First-principles data

Within r²SCAN, a neutral nickel monovacancy (V_Ni) in Hf2ZrNi4Si4 (space group C2/m, #12) (33-atom supercell) is found to have a mean outward shift of the defect site's first shell of neighbours of -0.029 Å and a largest shift of a host atom of 0.071 Å.
A (110)-oriented film of TiFe2Rh (thickness ≈ 8 Å, Os substituted for the outermost Fe) was studied in MS-B86bl, where its work function equals 4.36 eV.